When WO3 (P-421m) (+1.5% uniaxial strain along [110]) is calculated with MACE-MPA-0 (machine-learned potential) (remark: doubtful), the strain energy per atom is 1.409 meV/atom and the σ_uniaxial (tensile > 0) is 1.966 GPa. We ran PBE+D3(BJ) on TaW2MoSe8 (Pmm2) (-2% biaxial strain in the (010) plane) and found that its strain energy per atom is 11.79 meV/atom and its direction-averaged in-plane stress σ_ip (positive for tension) is -4.789 GPa. We ran PET-OMat-S (machine-learned potential) on InGa3Sb4 (P3m1) (+1.5% biaxial strain in the (0001) plane) and found that its strain energy per atom is 3.990 meV/atom and its direction-averaged in-plane stress σ_ip (positive for tension) is 1.317 GPa. We ran SevenNet-0 (machine-learned potential) on Cd3ZnSe4 (Cm) (-1% biaxial strain in the (010) plane) and found that its strain energy per atom is 1.127 meV/atom and its direction-averaged in-plane stress σ_ip (positive for tension) is -0.630 GPa. When Hg5Se4Te (I-4m2) (-3% uniaxial strain along [001]) is calculated with Stillinger-Weber (force field), the strain energy per atom is 2.874 meV/atom and the σ_uniaxial (tensile > 0) is -1.035 GPa. We ran SevenNet-l3i5 (machine-learned potential) on NiAs-type nickel(II) telluride (-1.5% biaxial strain in the (0001) plane) and found that its strain energy per atom is 4.173 meV/atom and its direction-averaged in-plane stress σ_ip (positive for tension) is -2.436 GPa. When zinc-blende InAs (F-43m) (+1% uniaxial strain along [001]) is calculated with GFN1-xTB (tight binding), the strain energy per atom is 0.215 meV/atom and the σ_uniaxial (tensile > 0) is 0.249 GPa. We ran PBE on GeSi13 (R3m) (-2% uniaxial strain along [1-100]) and found that its strain energy per atom is 4.063 meV/atom and its σ_uniaxial (tensile > 0) is -3.147 GPa. We ran MEAM (force field) on Co4Cu (Cm) (-3% uniaxial strain along [100], other dimensions held) and found that its strain energy per atom is 10.77 meV/atom and its σ_uniaxial (tensile > 0) is -10.59 GPa. We ran PET-OMAD-S (machine-learned potential) on SnHfSiO6 (P2) (-1% uniaxial strain along [010]) and found that its strain energy per atom is 0.238 meV/atom and its σ_uniaxial (tensile > 0) is -0.375 GPa. We ran PET-OMat-S+D3(BJ) (machine-learned potential) on a sheet of HfNBr (+3% biaxial strain in its plane) and found that its strain energy per atom is 23.95 meV/atom and its mean normal membrane stress (tension positive) is 5.009 N/m. We ran PBE+D3(BJ) on AlGaN2 (P4/mmm) (+1% uniaxial strain along [110]) and found that its strain energy per atom is 0.795 meV/atom and its σ_uniaxial (tensile > 0) is 2.825 GPa. We ran PET-OMAD-S (machine-learned potential) on rock-salt titanium mononitride (+1% biaxial strain in the (110) plane) and found that its strain energy per atom is 3.151 meV/atom and its direction-averaged in-plane stress σ_ip (positive for tension) is 5.383 GPa. We ran PET-OMat-S (machine-learned potential) on InGa2PAs2 (P3m1) (+1% uniaxial strain along [11-20]) and found that its strain energy per atom is 0.600 meV/atom and its σ_uniaxial (tensile > 0) is 0.798 GPa. When corundum-type Ti2O3 (R-3c) (+1% uniaxial strain along [11-20]) is calculated with PBE, the strain energy per atom is 0.664 meV/atom and the σ_uniaxial (tensile > 0) is 2.324 GPa. We ran PBEsol on Mg3ZnO4 (P4/mmm) (-4.5% uniaxial strain along [001]) and found that its strain energy per atom is 16.94 meV/atom and its σ_uniaxial (tensile > 0) is -13.50 GPa.